First-principles data

PBEsol ΔSCF on r2SCAN+rVV10 geometries gives a surface O atom (bonded to 3 Al, and to Mo of the adsorbate; 0.2 Å below the adsorbate-free surface's top heavy atom) beside the adsorbed product of the step MoF6 → MoF5* + F* on bare α-Al2O3 (0001) substrate (areal coverage of 0.73 per square nanometer) (remark: its lab check passed, but had no case like this; the product may have lower forms; less sure, as electrons probably drifted into a level that the hole pulls down) an O 1s BE (vs. E_vac of the adsorbate-free surface, one-point calibration to experiment) of 536.83 eV and a XPS chemical shift of O 1s from the substrate component of 1.36 eV.

PBEsol ΔSCF on r2SCAN+rVV10 geometries predicts that an O atom (in a molecule with no bond to the surface; bonded to C; accepting an H bond from N) of intact adsorbed HCOOH on amorphous Si3N4 with 4.3 NH2 and 4.3 NH per nm² (coverage 0.86 per nm²) (remark: its lab check passed, but had no case like this; one small patch, and a learned potential made the glass; the surface is metastable, as it has a lower form; less sure, as electrons probably drifted into a level that the hole pulls down) has an O 1s BE (vs. E_vac of the adsorbate-free surface, one-point calibration to experiment) of 536.19 eV.